When HfGeF8 [P21/c] is calculated with r²SCAN+rVV10, the calculated smallest valence-to-conduction band separation at the same k-point is 6.23 eV.
We ran DFT-r2SCAN on Rb2CuVO4 [Pnma] and found that its calculated smallest valence-to-conduction band separation at the same k-point is 2.55 eV.
When Ca2MgCdAs2I2 [P3m1] is calculated with DFT-HSE06, the calculated smallest valence-to-conduction band separation at the same k-point is 2.02 eV, the theoretical density is 4.07 g/cc and the energy above the convex hull of competing phases is 2 meV atom⁻¹.
When BaNdCuO2(BO3) [P4bm] is calculated with DFT-HSE06 (remark: 4f levels left out), the calculated smallest valence-to-conduction band separation at the same k-point is 3.66 eV.
We ran r²SCAN+rVV10 on MgZnBeS3 [P21/c] and found that its calculated smallest valence-to-conduction band separation at the same k-point is 3.16 eV.
We ran r²SCANh on ScAuSi [F-43m] and found that its calculated smallest valence-to-conduction band separation at the same k-point is 2.06 eV, its theoretical density is 7.73 g/cc and its energy above the convex hull of competing phases is 65 meV atom⁻¹.
When Si2CO6 [I41/amd] is calculated with r²SCAN+rVV10, the calculated smallest valence-to-conduction band separation at the same k-point is 6.46 eV.
When Sb2Te3 [Pnma] is calculated with optB88-vdW, the calculated smallest valence-to-conduction band separation at the same k-point is 0.50 eV.
We ran DFT-r2SCAN on CsLiMgH4 [R3m] and found that its calculated smallest valence-to-conduction band separation at the same k-point is 2.53 eV.
When K2SrTc2O5F2 [I4/mmm] is calculated with DFT-HSE06, the calculated smallest valence-to-conduction band separation at the same k-point is 2.88 eV.
We ran r²SCAN+U on Mg2MoO4 [P4122] and found that its calculated smallest valence-to-conduction band separation at the same k-point is 1.79 eV.
We ran DFT-HSE06 on Cu2FeGaS4 [P21] and found that its calculated smallest valence-to-conduction band separation at the same k-point is 1.75 eV and its calculated band gap including spin-orbit coupling is 1.68 eV.